Simulation summary

An In atom (bonded to 5 O; 3.38 Å from the defect) at interstitial H (charge -1; as H on metal; nearest metals Zn at 1.6 Å, Zn at 1.7 Å, In at 3.2 Å, In at 3.4 Å and Zn at 3.4 Å) in amorphous InGaZnO4 of low density (5.53 g/cm³) was studied in HSE06 on r2SCAN geometries (remark: such values missed their lab check, which had only other elements; a learned potential made the glass; usually not the lowest form at this charge), where its indium-115 quadrupolar coupling C_Q equals 312 MHz.